DFT results

At the RPBE-D3//r²SCAN+rVV10 level, Zr(NEtMe)4 adsorbed on α-cristobalite SiO2(101) with 4.9 single silanols per nm² (coverage 0.61 per nm², reacted: ZrC12H34N4 (with H2 from the surface, on O)) (remark: the same calculation in r2SCAN+rVV10 missed its lab check; other products may be lower) shows a reactive adsorption energy from the gas (negative if exothermic) of -2.76 eV.
According to RPBE-D3//r²SCAN+rVV10, clean p(2×2) Si(100) with tilted (buckled) surface dimers and adsorbed MoCl5 (coverage 0.85 per nm², reacted: split into MoCl3 (on Si) and 2 × Cl (on Si), 2 Mo-Cl bonds opened) (remark: the same calculation in r2SCAN+rVV10 missed its lab check; other products may be lower) has a reactive adsorption energy from the gas (negative if exothermic) of -4.76 eV.
At the rev-vdW-DF2//r²SCAN+rVV10 level, adsorbed SiH2 on amorphous Al2O3 at an OH coverage of 7.2 groups per nm² (coverage 0.90 per nm², reacted: SiOH3 (with OH from the surface, on Al)) (remark: not checked against measurements; one small patch, and a learned potential made the glass; the surface is metastable, as it has a lower form; other products may be lower) shows a reactive adsorption energy from the gas (negative if exothermic) of -2.12 eV.